At the DFT (r2SCAN) level, an interstitial I atom in Ni3Al (No. 221) (I on the Al site with the host atom pushed off it, p(HI) = p(H2) = 1 bar, assuming no compound formation) (remark: not checked against measurements; run without spin, though r2SCAN would give the crystal moments; the lowest interstitial has a host atom off its site, which may take a high barrier to reach; in the undisturbed crystal it would dissolve less, bind to vacancies much more strongly and perhaps move faster; the small cell strains the interstitial, raising its energy) shows a base-10 logarithm of the solid solubility of iodine at 100 °C in atoms per matrix atom of -93.6, a base-10 logarithm of the solid solubility of iodine at 400 °C in atoms per matrix atom of -53.7 and a base-10 logarithm of the solid solubility of iodine at 800 °C in atoms per matrix atom of -35.0. According to DFT-PBEsol, perovskite BaZrO3 with 2 substitutional Gd_Ba and 1 V_Ba in 8 formula units (lowest-energy ordering found, stress-free Pmm2 structure) (remark: not checked against measurements) has a lowest optical phonon frequency ω(Γ) for the 39-atom cell with no LO-TO correction of 58 cm^-1 and a frequency of the hardest optical Γ mode in the 39-atom cell with no LO-TO correction of 779 cm^-1. At the harmonic transition-state theory on r²SCAN+rVV10//rev-vdW-DF2 level, surface reaction Si3H8* → SiH3SiH2* + SiH3* over Si-terminated C54-phase TiSi2(111) pre-covered by 4.4 adsorbed CH3CH(CH3)O per square nanometre (slab area 1.36 × 10⁻¹⁴ cm² per cell) (remark: the same calculation in rev-vdW-DF2 missed its lab check on clean surfaces' barriers; the layer has a lower arrangement that the search missed; the saddle has no imaginary mode on a rigid slab; the surface itself rearranges; counts from the reactant's rearranged layer; the top may be too high, as its layer is in a higher form than the reactant's; the search may have missed a lower arrangement of the layer) shows a log10 of the reactive sticking coefficient at 300 °C, neglecting site blocking by the layer of -24.5. According to hybrid DFT (HSE06), Au on Si's site next to interstitial Na in diamond cubic Si (Fd-3m) (charge -1, spin 1/2, about C1 symmetry, nucleus: Na with 9 Si at 2.52 to 2.78 Å and 1 Au at 2.57 Å, part of the defect, 2.77 Å from the atom with the most spin) has a C_Q(²³Na) of -3.29 MHz, an asymmetry parameter η of 0.26, a net unpaired spin inside the atomic Voronoi polyhedron of 0.014 electrons and a p-orbital spin population in the atom's PAW sphere of 0.001 electrons.